formula, space group, case, functional, ionisation energy [eV]
ordered Hf0.5Zr0.5O2, #7, "(010) surface, film thickness 15.1 Å", DFT (r2SCAN), 7.34